Simulation summary

According to DFT-r2SCAN, vanadium replacing Si paired with a Si vacancy defect in 4H-carborundum (h and k Si sites, moment 0 μB for q = +1 and 1 μB for q = 0, metastable structure for q = +1) (remark: the same atoms are lower as another defect; the spin is unsure; may be a broken-symmetry spin state; one charge would lose its carrier to a band; this method missed its lab check) has a (+1/0) defect level above the top of the valence band of -0.10 eV and a (+1/0) defect level below the bottom of the conduction band of 2.70 eV.
At the r²SCAN on HSE06 geometries level, C on O's site next to F on O's site in alpha-Al2O3 (R-3c) (charge +1, spin 1, about C1 symmetry, nucleus: Al with 5 O at 1.85 to 1.99 Å and 1 C at 1.97 Å, 1.97 Å from the atom with the most spin) (remark: the ground state is unsure) shows an e²qQ/h of ²⁷Al of -7.87 MHz and a spin density integrated over the atom's Voronoi cell of 0.034 electrons.